1. tetragonal strontium titanate in I4/mcm, tetragonal, Ag<sub>Ti</sub>, charge -1, spin 1, about C1 symmetry, nucleus: Ti with 6 O at 1.88 to 2.05 Å, 3.93 Å from the atom with the most spin, mean of 2 alike: HSE (remark: hardly checked against measurements for such a metal; some of the distortion may be the host's own) A<sub>iso</sub>(⁴⁷Ti) -4.78 MHz, axial component of the ⁴⁷Ti hyperfine tensor, (A∥ − a<sub>iso</sub>)/2 -1.08 MHz
2. ferroelectric orthorhombic hafnium oxide, (Ti<sub>Hf</sub>–F<sub>O</sub>) defect complex, charge +2, spin 1/2, on the O site with 3 Hf at a mean 2.10 Å, about C1 symmetry, nucleus: Ti with 6 O at 1.88 to 2.10 Å and 1 F at 2.47 Å, part of the defect, 2.1 Å from the atom with the most spin: PBEsol on HSE06 geometries (remark: transition-metal guests' couplings missed their lab check; much of the isotropic part may be the PAW potential's error; the electron may be partly the host's own; the orbital term is left out, and may be large) A<sub>iso</sub>(⁴⁷Ti) 3.39 MHz